DFT results

third intermediate in the aqueous cleavage of the Ge-N bond of Ge(OH)3-NHGeH3 (a cluster model of germanium oxynitride) by F⁻, 3 further explicit waters, etchant at 1 mol/L, associative path; at this point: adduct | B3LYP-D4/C-PCM | Ge-N distance (bond to the leaving group): 2.086 Å | Ge-F distance (new bond): 1.896 Å | angle between the new bond and the bond to the leaving group: 169 degrees
the second transition state in the aqueous cleavage of the Hf-O bond of Hf(OH)3-OAl(OH)2(H2O) (a cluster model of doped or mixed HfO2) by F⁻, 3 further explicit waters, etchant at 1 mol/L, a path on which the metal first binds the new group; at this point: Hf-O breaks | B3LYP-D4/C-PCM | Hf-O distance (bond to the leaving group): 3.270 Å | magnitude of the imaginary frequency: 92 cm-1
α-quartz SiO2 (space group P3221), Gd on Si's site | DFT (r2SCAN) | unpaired electrons outside 4f shells (charge +3): 0.0 | unpaired electrons outside 4f shells (charge +2): 1 | unpaired electrons outside 4f shells (charge +1): 0.0 | unpaired electrons outside 4f shells (charge 0): 1 | unpaired electrons outside 4f shells (charge -1): 0.0
H/Si(001)-(2×1) with rebonded SB-type steps, reaction H* + H* → H2(g) (recombinative desorption) at the two atoms of the upper terrace's last dimer (Si-H and Si-H), in-plane supercell area 4.73 nm² | transition-state theory on HSE06-D3(BJ)//r2SCAN+rVV10 with a CCSD(T) cluster correction (remark: r2SCAN+rVV10 missed its lab check on barriers; a bare dimer is flat rather than buckled in some state) | log10 of the rate constant of crossing the barrier in s⁻¹ (400 °C): -7.1 | log10 of the rate constant of crossing the barrier in s⁻¹ (600 °C): -2.3 | log10 of the rate constant of crossing the barrier in s⁻¹ (800 °C): 0.7 | log10 of the rate constant of crossing the barrier in s⁻¹ (1000 °C): 2.7
amorphous InGaZnO4 of low density (4.75 g/cm³), O atom (bonded to 2 In and 1 Ga; 3.37 Å from the defect) at an O vacancy holding one H (charge -1; as H on metal; the missing O was bonded to 2 In and 1 Zn; nearest metals In at 1.4 Å, In at 2.4 Å, Zn at 2.6 Å, Ga at 3.1 Å and In at 3.7 Å) | DFT (r2SCAN) (remark: such values missed their lab check; a learned potential made the glass; metals trap two of the electrons, and in HSE06 such forms are almost never as stable as charge +1) | quadrupole coupling C_Q of ¹⁷O: 5.01 MHz | field-gradient asymmetry η: 0.60
bare Cu(111) substrate, ordered monolayer of the carboxylic acid C7H6O2 (R-COOH → RCOO* + ½ H2, R = phenyl), 1-molecule cell, 3.64 molecules/nm² | optB88-vdW on rev-vdW-DF2 geometries (remark: this kind of calculation missed its lab check; such changes were mostly too negative; noisy by about 0.05 eV) | change in work function on coating: -1.04 eV
gas-phase ion-pair formation e⁻ + GeH3(NEt2) → GeH2(NEt2)⁺ + H⁻ + e⁻ | PBE0-D3(BJ)//ωB97X-D3(BJ) (remark: not checked against measurements) | thermochemical threshold energy at 0 K: 8.93 eV
m-hafnium oxide, boron interstitial defect (B(i)), charge -2, spin 1/2, about C1 symmetry, nucleus: Hf with 7 O at 2.12 to 2.34 Å and 1 B at 2.26 Å, 2.26 Å from the atom with the most spin | r2SCAN on HSE06 geometries (remark: this charge is never the stable one) | net spin on the atom (in its Voronoi cell): 0.037 electrons